DFT results

We ran HSE06-D3(BJ)//r2SCAN+rVV10 on the reaction AsH3(g) + H* → AsH2* + H2(g) (exchange with a surface group; the two bonds swap partners) at a surface Si atom on H-covered Si(001)-2×1 (2.36 nm² cell) (remark: not checked against measurements) and found that its adsorption energy before reaction (negative if bound) is -0.34 eV, its reaction energy from separated reactants to separated products is -0.52 eV, its reaction energy ΔE, separated reactants → adsorbed products (before desorption) is -0.56 eV and its ΔE_des of the gaseous product is 0.04 eV. We ran LDA on rescaled PBEsol geometries on the close-packed A-step edge (square microfacet) on the (111) face of Al3Sc (scandium trialuminide) (L12 structure, unreconstructed, one layer high, from the vicinal (112) surface with terraces 6.7 Å wide, second lowest-energy edge termination in PBEsol at midway chemical potentials, whose least coordinated atom is Al with 7 neighbours, with 0.33 fewer Sc atoms per period than the crystal and its terraces would have) (remark: the same calculation in r2SCAN+rVV10 missed its lab check) and found that its step formation energy per period at chemical potentials midway between the elemental limits is 804 meV, its step energy per unit length at chemical potentials midway between the pure-element limits is 140.8 meV/Å, its step formation energy per period in the Al-rich limit (μ_Al of pure Al) is 472 meV and its step formation energy per period in the Sc-rich limit (μ_Sc of pure Sc) is 1136 meV.